First-principles data

| crystal | symmetry | case | functional | remark | result |
|---|---|---|---|---|---|
| marcasite-type OsSb2 | - | +2% uniaxial strain along [100] | DFT (r2SCAN) | - | distance from antimony to the furthest atom in its first coordination sphere 3.220 Å; mean lateral strain ε_lat -0.586 % |
| NaCoTaO4 | P4322 | - | PBE+U | - | unit-cell parameter a 6.364 Å; unit cell dimension c 8.603 Å |
| LiFeMnO4 | Imma | - | PET-OMat-S (machine-learned potential) | - | volume 9.9 Å³/atom |
| SbS2 | #15 | - | DFT (PBEsol) | - | crystal density 4.442 g/cc; average nearest-neighbor distance 2.521 Å; unit-cell parameter a 15.02 Å; unit cell dimension b 5.762 Å; unit cell dimension c 6.634 Å; angle between the a and c axes of the conventional cell 104.4 ° |
| AlGa3In3Sb7 | #160 | -2% uniaxial strain along [0001] | DFT (PBE) | - | volume 32.4 Å³/atom |
| In5S5Cl | #11 | +2.25% biaxial strain in the (001) plane | DFT (PBE) | doubtful: the k-points may have missed a band edge, or a crossing of bands | hole conductivity effective mass (directional harmonic mean) 1.034 m0 |
| GaTe | - | isolated sheet, +3% biaxial strain in its plane | hybrid DFT (HSE06) | - | computed Eg (direct) 2.060 eV |
| GeBiInTe4 | I-4m2 | - | AM05 | - | volume 31.1 Å³/atom |